{"compound": "MgIn2SnAs4", "space_group": "I-42m", "system": "at 600 K", "method": "r2SCAN+rVV10", "lattice thermal conductivity [W m⁻¹ K⁻¹]": 5.5, "κ_lat without phonon-isotope scattering [W m⁻¹ K⁻¹]": 5.5, "κph with boundary scattering for 100 nm grains [W m⁻¹ K⁻¹]": 2.7, "thermal diffusivity due to phonons [mm²/s]": 3.8, "CV per unit volume [MJ/(m³ K)]": 1.47, "mode-heat-capacity-weighted average anharmonic linewidth as a percentage of frequency": 2.2}
{"compound": "rhombohedral Rb4LaCe3S8", "space_group": "R-3m, rhombohedral", "system": "600 K", "method": "r2SCAN+rVV10", "κL along a [W m⁻¹ K⁻¹]": 1.9, "κ_lat (b axis) [W m⁻¹ K⁻¹]": 1.9, "LTC along the c-axis [W m⁻¹ K⁻¹]": 1.3}
{"compound": "orthorhombic BaCu2CoSe4", "space_group": "Ama2, orthorhombic", "system": "300 K", "method": "r2SCAN", "remark": "metallic, and in good metals electrons carry most of the heat; the lattice part leaves out scattering by electrons, so may be too high", "κL along a [W m⁻¹ K⁻¹]": 1.4, "κ_lat (b axis) [W m⁻¹ K⁻¹]": 1.3, "LTC along the c-axis [W m⁻¹ K⁻¹]": 1.4}
{"compound": "monoclinic YSc3S6", "space_group": "P2_1/m, monoclinic", "system": "300 K", "method": "r2SCAN", "κL along a [W m⁻¹ K⁻¹]": 1.8, "κ_lat (b axis) [W m⁻¹ K⁻¹]": 4.7, "LTC along the c-axis [W m⁻¹ K⁻¹]": 2.8}